DFT results

crystal & case & method & remark & ¹⁷O quadrupole coupling C_Q (eQV_zz/h) [MHz] \\
\hline
amorphous In-Ga-Zn oxide (In:Ga:Zn = 2:1:3) & O atom (bonded to 2 Ga and 2 Zn; 3.30 Å from the defect) at an O vacancy (charge 0; the missing O was bonded to 1 In, 1 Ga and 1 Zn; nearest metals Ga at 1.7 Å, Zn at 1.7 Å, In at 2.2 Å, In at 3.0 Å and Zn at 3.3 Å) & LAK on r²SCAN geometries & such values missed their lab check; a learned potential made the glass & -2.77 \\
amorphous InZnO_x (In/Zn = 1/1) & O atom (bonded to 2 In and 1 Zn; 3.21 Å from the defect) at interstitial H (charge +1; as a hydroxyl; nearest metals Zn at 2.2 Å, In at 2.6 Å, In at 2.7 Å, In at 2.7 Å and In at 2.9 Å) & HSE06 on r²SCAN geometries & such values missed their lab check; a learned potential made the glass & 2.85 \\
amorphous oxide with a metal composition of In:Ga:Zn = 4:1:1 & O atom (bonded to 3 In; 2.86 Å from the defect) at an O vacancy holding one H (charge +1; as H on metal; the missing O was bonded to 3 In; nearest metals In at 2.1 Å, In at 2.2 Å, In at 2.2 Å, In at 3.0 Å and In at 3.5 Å) & LAK on r²SCAN geometries & such values missed their lab check; a learned potential made the glass; the sign means little, as η is near 1 & 3.37 \\
amorphous InGaO_x (In/Ga = 1/1) & O atom (bonded to 2 In and 1 Ga; 1.44 Å from the defect) at interstitial H (charge +1; as a hydroxyl; nearest metals Ga at 2.4 Å, Ga at 2.7 Å, In at 2.8 Å, In at 2.8 Å and In at 2.8 Å) & LAK on r²SCAN geometries & such values missed their lab check; a learned potential made the glass & 2.15 \\